formula & space group & system & method & result \\
\hline
K2WOCl5 & I4mm, no. 107 & - & r2SCAN & lowest zone-center optical phonon frequency (negative if imaginary) -44.07 cm⁻¹ \\
SrMg2Ti2O7 & Imm2, no. 44 & -1% [100] uniaxial strain & r2SCAN & lowest zone-center optical phonon frequency (negative if imaginary) -65.51 cm⁻¹; mean electronic dielectric constant ε∞ 4.550; polarization-averaged long-wavelength refractive index 2.133 \\
Nb3Pb & Cmcm & - & PBEsol & lowest zone-center optical phonon frequency (negative if imaginary) -133.6 cm⁻¹ \\
L12 Pt3Ti & Pm-3m, no. 221 & - & BEEF-vdW & lowest zone-center optical phonon frequency (negative if imaginary) 95.69 cm⁻¹ \\
Ca3InO & Pm-3m, no. 221 & - & HSE06 & lowest zone-center optical phonon frequency (negative if imaginary) 107.8 cm⁻¹ \\
PdCuAsO & P4/nmm, no. 129 & - & MACE-MPA-0 (machine-learned potential) & lowest zone-center optical phonon frequency (negative if imaginary) 29.46 cm⁻¹ \\
fluorite-type PtAl2 & Fm-3m & -3.6% uniaxial strain along [001] & HSE06 & lowest zone-center optical phonon frequency (negative if imaginary) 238.8 cm⁻¹ \\
In2MnHgF6 & Fm-3m, no. 225 & - & r2SCAN & lowest zone-center optical phonon frequency (negative if imaginary) -88.10 cm⁻¹ \\
HgZnS2 & Pna21 & -1% biaxial strain in the (001) plane & PBEsol & lowest zone-center optical phonon frequency (negative if imaginary) 30.84 cm⁻¹ \\
FeSi-type RuSi & - & biaxially strained by -2% in the (111) plane & GAM & lowest zone-center optical phonon frequency (negative if imaginary) 186.3 cm⁻¹ \\
MoSi2-type Au2Al & I4/mmm, no. 139 & +1% biaxial strain in (001), no Poisson relaxation & PBEsol & lowest zone-center optical phonon frequency (negative if imaginary) 87.38 cm⁻¹ \\
CuV2O6 & P-1, no. 2 & +1% uniaxial deformation along [001], cell otherwise fixed & MACE-MPA-0+D3(BJ) (machine-learned potential) & lowest zone-center optical phonon frequency (negative if imaginary) 101.3 cm⁻¹ \\